Simulation summary

## SrSeO3 [No. 11]
r2SCAN+rVV10 results
crystal density: 4.76 g cm⁻³
energy relative to the most stable decomposition products: -134 meV atom⁻¹
cohesive energy Ec: 4.75 eV per atom

## Li6Ge2O7 [No. 2]
r2SCAN results
crystal density: 3.79 g cm⁻³
energy relative to the most stable decomposition products: 65 meV atom⁻¹
cohesive energy Ec: 4.55 eV per atom

## TbAl3(BO3)4 [R32]
PBE results
crystal density: 4.25 g cm⁻³
energy relative to the most stable decomposition products: 0 meV atom⁻¹

## Mn3Rb2Cl12 [No. 81]
PBE results
crystal density: 2.52 g cm⁻³
energy relative to the most stable decomposition products: 86 meV atom⁻¹
cohesive energy Ec: 2.97 eV per atom
electronic density of states at the Fermi level N(EF): 0.17 per eV per atom

## Bi2MnZr6 [No. 189]
r2SCAN results
crystal density: 8.30 g cm⁻³
energy relative to the most stable decomposition products: -25 meV atom⁻¹
cohesive energy Ec: 5.00 eV per atom
electronic density of states at the Fermi level N(EF): 0.55 per eV per atom

## BeHPO4·5H2O [No. 1]
r2SCAN+rVV10 results
crystal density: 1.91 g cm⁻³
energy relative to the most stable decomposition products: 15 meV atom⁻¹
cohesive energy Ec: 4.13 eV per atom

## Ir3Fe [No. 194]
r2SCAN results
crystal density: 19.09 g cm⁻³
energy relative to the most stable decomposition products: 40 meV atom⁻¹
cohesive energy Ec: 6.58 eV per atom
electronic density of states at the Fermi level N(EF): 0.78 per eV per atom
experimental value: Ir3Fe (chengdeite, Pm-3m): density 19.3 g/cm³ (X-ray density)

## CuAcCl4 [No. 125]
r2SCAN+rVV10 results
crystal density: 4.79 g cm⁻³
energy relative to the most stable decomposition products: 65 meV atom⁻¹
cohesive energy Ec: 4.32 eV per atom